Simulation summary

* AuBaO2 (110) (C2/m), d_slab = 14.7 Å: PBEsol+D3(BJ) electron work function 4.99 eV
* CaAg2In (Fm-3m): r²SCAN+D3(BJ)-ATM volume per atom 21.1 Å³ per atom
* Mn3Ga2Al2, (100) film, about 8 Å thick (on the ordered crystal's own axes), with Sn for the outermost Al: vdW-DF-cx DOS within ~0.2 eV of E_F 0.646 states/eV per atom, spin polarization near the Fermi level -7.79 %, max. atomic spin moment m_s 2.955 μ_B
* tetragonal Nb4N3, iridium on the niobium site (IrNb) (5-fold site), site fraction 1/20: hybrid DFT (HSE06) (remark: doubtful: it includes the strain energy of another functional's geometry) ΔE_sub 3.72 eV
* Ti3SiN2 (P63/mmc), neutral titanium vacancy (VTi) (3-fold site), 48 atoms/cell: r²SCAN+rVV10 DOS within ~0.4 eV of E_F 0.371 states/eV per atom
* Zn4Pt3La2Mg (C222), mercury on the zinc site (HgZn) (site 1 of 3), site fraction 1/12: HSE03 DOS within ~0.4 eV of E_F 0.450 states/eV per atom
* InAu2Y (10-10) (P63/mmc), d_slab = 12.2 Å: r²SCAN+SOC (remark: doubtful: it includes the strain energy of another functional's geometry) surface energy γ 1.35 J m⁻²
* NiB4 (R-3m): PET-OMat-S (machine-learned potential) K_0 241 GPa